Computed values

At the HSE06 level, a Zr2CoGe(001) slab (P2_1/m, No. 11) (6.9 Å film) shows a calculated Eg of 0.00 eV.

At the BEEF-vdW level, a Zr2TaSiC4(11-20) slab (P3m1, No. 156) (6.8 Å film) shows a valence band maximum below the vacuum level of 3.67 eV.

At the r²SCAN level, TaIr2 (Cmmm, No. 65) shows a volume of 15.3 Å^3/atom.

According to r²SCAN, Ni5In (Cmmm) (remark: doubtful; without LO-TO splitting) has a highest Γ-point phonon frequency of 260 cm⁻¹.

At the PBEsol level, CeAgGe (P6_3mc, No. 186) shows a formation enthalpy of -0.49 eV per atom.

According to LDA, the (10-11) surface of V3Ru2Ga2 (R-3m) (10.7 Å film) has a calculated Eg of 0.00 eV.

According to r²SCAN, PuPt (Cmcm, No. 63) has a N(E) within ~0.2 eV of EF of 1.456 states/eV per atom, a mean carrier speed at the Fermi energy of 2.347 10⁵ m/s, a DOS spin polarization near EF of 66.98 % and a maximum spin magnetic moment on a single atom of 5.063 μB.

At the r²SCAN+rVV10 level, a nanosheet of CrAlSe3 (P2_1/m, No. 11) (1 layer) shows an electron affinity of 4.77 eV.

According to PBEsol, Mg3Y3AgZn2 (P-62m, No. 189) has an elastic tensor component C33 of 70.75 GPa, an elastic tensor component C44 of 48.98 GPa, a Poisson's ratio νH in the Hill approximation of 0.310, a speed of sound (longitudinal, polycrystalline) of 4.495 km s⁻¹, a polycrystalline shear wave velocity of 2.360 km s⁻¹ and a Debye temperature from elastic constants of 279.4 K.

At the HSE06 level, an Au2GeSb(11-20) slab (R-3m, No. 166) (5.9 Å film) (remark: doubtful: it includes the strain energy of another functional's geometry) shows a surface energy per unit area of 0.56 J m⁻².

According to PBEsol, a neutral V vacancy in V2W2CN3 (Fmm2) (24-atom cell, from the pure elements) has a formation enthalpy of 4.40 eV.

At the r²SCAN level, a CaRu2GeAs(100) slab (I4mm, No. 107) (4.2 Å film) shows an average nearest-neighbor distance of 2.527 Å, a geometric slab thickness excluding atomic radii of 2.776 Å and a minimum atomic pair distance r_min of 2.430 Å.

At the r²SCAN level, Na_Nb in NbRh (P4/mmm, No. 123) (1 in 16) shows a N(E) within ~0.4 eV of EF of 0.836 states/eV per atom.

At the r²SCAN level, neutral Va_Ni (site 3 of 3) in FeNi7 (P4/mmm, No. 123) (32-atom cell) shows an average displacement of first-nearest-neighbor atoms away from the defect site of -0.024 Å and a greatest distance moved by any host atom of 0.037 Å.

At the OFR2 level, a neutral Sn vacancy in Pd3Sn (I4/mmm) (32-atom cell) shows a N(E) within ~0.4 eV of EF of 0.511 states/eV per atom.

At the HSE06 level, a Zr2Sn(001) slab (Pnma, No. 62) (13.7 Å film) shows an E_vac − EF of 3.18 eV.